First-principles data

At the DFT-LDA level, ScIn2GaN4 (Cm) (-1.5% isotropic strain within the (001) plane) shows a strain energy of 4.648 meV atom⁻¹ and a mean in-plane stress σ_∥ (positive = tensile) of -3.630 GPa.
According to MACE-MPA-0 (machine-learned potential), Ni10Zn3Si3 (Amm2) (-0.75% isotropic strain within the (010) plane) has a strain energy of 0.492 meV atom⁻¹ and a mean in-plane stress σ_∥ (positive = tensile) of -0.927 GPa.